DFT results

Cs$_{2}$KMoBrF$_{5}$ (#107), +3% biaxial strain parallel to (001) by DFT-r2SCAN -> largest spin moment on one atom 1.953 μB, energy relative to the unstrained cell 6.171 meV/atom, mean in-plane stress, positive in tension 1.300 GPa
VGeO$_{4}$ (#82), uniaxial strain ∥ [001]: -2% by DFT-HSE06 -> largest spin moment on one atom 0.798 μB